Simulation summary

Q: What does GGA-PBE give for MnFe2B2 (P4/mbm, No. 127)?
A: The energy of formation is -0.28 eV per atom.